clean (110) surface of tantalum, surface Ta atom (bonded to H and 10 Ta; level with the adsorbate-free surface's top heavy atom; one of 2 alike) beside the adsorbed product of the step N2H4 → NHNH2* + H* (N2H4 dissociates at a bond to H), coverage 0.81 per nm²
functional: RPBE ΔSCF on r2SCAN+rVV10 geometries
remark: the product may have lower forms
EB(Ta 4f7/2) (EF = 0, calibrated to one experimental line): 21.98 eV
Ta 4f7/2 relative binding energy (substrate line set to zero): 0.42 eV